Computed values

We ran one-shot HSE06 on r2SCAN+rVV10 orbitals and geometries on a substrate-free ZrO2 film 6 cation layers thick, cut parallel to the (001) plane of the antipolar Pbca crystal (indexed on a 10.1 × 5.3 × 5.1 Å cell, with 2 HF taken up on each face per 53 Å² cell) (remark: not checked against measurements; sensitive to the arrangement of H; the k-mesh can miss a band edge) and found that its electron affinity from the bulk CBM, averaged over both surfaces is 2.51 eV. We ran one-shot HSE06 on r2SCAN+rVV10 orbitals and geometries on an unsupported 8-cation-layer (001) slab cleaved from ferroelectric o-HfO2 (Pca21) (polar axis c, 1×2 cell, with 1 × (O²⁻ added on the positive face and O²⁻ taken off on the negative face) per 52 Å² cell) (remark: not checked against measurements; the k-mesh can miss a band edge) and found that its electron affinity of the P− face measured from the bulk EC is 2.49 eV. When a slab model of the tetragonal Hf0.5Zr0.5O2 (100) surface (P42/nmc, free-standing, 8 cation layers) (indexed on a 3.6 × 3.6 × 5.2 Å cell, Hf and Zr in alternate planes, with 1 NH3 taken up on each face per 37 Å² cell) is calculated with r2SCAN+rVV10 (remark: not checked against measurements; it may have no barrier to the lower form; sensitive to the arrangement of H; only metastable; the k-mesh can miss a band edge), the electron affinity from the bulk CBM, averaged over both surfaces is 1.52 eV. When a substrate-free TiO2 film (tetragonal rutile, P42/mnm) with (110) orientation and 6 layers of cations (2×1 cell, bare, doped with 1 La for Ti and 1 F for O per 38 Å² cell, dopants in the outermost cation layer) is calculated with one-shot HSE06 on r2SCAN+rVV10 orbitals and geometries (remark: not checked against measurements; one-shot gaps come out too wide in this compound; the k-mesh can miss a band edge), the electron affinity of the surface near the dopants is 1.78 eV, the electron affinity of the far surface is 4.41 eV and the calculated energy gap (counting any surface states) is 3.9 eV. When a substrate-free TiO2 film (tetragonal rutile, P42/mnm) with (110) orientation and 4 layers of cations (2×1 cell, with 1 × (3 O replaced by 2 N) on each face per 38 Å² cell) is calculated with HSE06 on r2SCAN+rVV10 geometries (remark: not checked against measurements; the k-mesh can miss a band edge), the electron affinity from the bulk CBM, averaged over both surfaces is 3.84 eV.